{"compound": "gas-phase dissociative electron attachment e⁻ + AlMe(SiMe3) → Al(SiMe3) + CH3⁻", "method": "CCSD(T)//ωB97X-D3(BJ)", "remark": "not checked against measurements", "0 K thermochemical threshold energy [eV]": 2.10}
{"compound": "reaction of WCl₆ with CH₃OH to form W(CH₃O)Cl₅ and HCl in the gas phase", "method": "CCSD(T)//ωB97X-D3(BJ) (ωB97X-V for some structures)", "remark": "the same calculation in ωB97M-V missed its lab check on activation energies; part of the path wasn't followed, so the barrier may be higher; its basis overbinds saddles with such heavy atoms, so the barrier is probably too low", "activation enthalpy ΔH‡ at 298 K for the singlet pathway from isolated reactants [kJ mol⁻¹]": 62.7}
{"compound": "non-crystalline In-Zn oxide of metal composition In:Zn = 1:3", "system": "O atom (neighbours Zn at 1.86 Å (which has 4 O), Zn at 1.91 Å (4 O), Zn at 1.98 Å (4 O); 3.08 Å from the defect) at an O vacancy holding one H (charge +1; as H on metal; the missing O was bonded to 1 In and 3 Zn; nearest metals Zn at 1.9 Å, In at 2.1 Å, Zn at 2.3 Å, Zn at 2.8 Å and Zn at 3.2 Å)", "method": "r²SCAN ΔSCF", "remark": "not checked against measurements; a learned potential made the glass; without the cell's charged background, about 0.2 eV higher per unit of positive charge", "oxygen 1s core-level binding energy minus its mean value in the film without defects [eV]": -0.46}
{"compound": "amorphous InGaZnO₄ with a low mass density of 5.53 g cm⁻³", "system": "In atom (with a share of the trapped electrons; neighbours O at 2.07, 2.10, 2.13 and 2.15 Å; nearest metal In at 3.05 Å; 4.56 Å from the defect) at interstitial H (charge -1; as a hydroxyl; nearest metals Ga at 2.4 Å, Ga at 2.5 Å, Zn at 2.5 Å, Zn at 2.7 Å and In at 2.9 Å)", "method": "LAK ΔSCF on r²SCAN geometries", "remark": "not checked against measurements; a learned potential made the glass; metals trap two of the electrons, and in HSE06 such forms are almost never as stable as charge +1; includes a lasting rearrangement of the glass; without the cell's charged background, about 0.2 eV higher per unit of positive charge", "indium 3d core-level binding energy minus its mean value in the film without defects [eV]": -0.15}